Computed values

With r2SCAN+rVV10, we obtain for Pb_1 on clean AlN(10-10) a shortest interatomic distance to N at the equilibrium adsorption site (lowest in energy) of 2.49 Å, an adsorption height at the most stable site, measured from the clean surface's topmost atom of 1.97 Å, a Bader charge q in the most favorable site of 0.21 e and an adatom local spin magnetic moment, magnitude, by Hirshfeld analysis at the energetically most favorable site of 0.00 μ_B.

With r2SCAN+rVV10, we obtain for a single Ni adatom on monolayer h-BN a shortest interatomic distance to N at the equilibrium adsorption site (lowest in energy) of 1.86 Å, an adsorption height at the most stable site, measured from the clean surface's topmost atom of 1.87 Å, a Bader charge q in the most favorable site of 0.15 e and an adatom local spin magnetic moment, magnitude, by Hirshfeld analysis at the energetically most favorable site of 0.08 μ_B.

With r2SCAN+rVV10, we obtain for Mn_1 on clean ZrN(100) (remark: the program warned about an electronic state) a shortest interatomic distance to N at the equilibrium adsorption site (lowest in energy) of 2.04 Å, an adsorption height at the most stable site, measured from the clean surface's topmost atom of 1.96 Å, a Bader charge q in the most favorable site of -0.16 e and an adatom local spin magnetic moment, magnitude, by Hirshfeld analysis at the energetically most favorable site of 4.68 μ_B.